{"compound": "diamond-cubic Ge", "space_group": "Fd-3m", "system": "B on Ge's site next to Sb on Ge's site, at the measured lattice, charge 0, C3v symmetry", "method": "DFT-r2SCAN", "mean B–Ge distance over 3 neighbors of the defect B atom in a 64-site cell with one k-point [angstrom]": 2.141, "total spin moment m_spin [μ_B]": 0}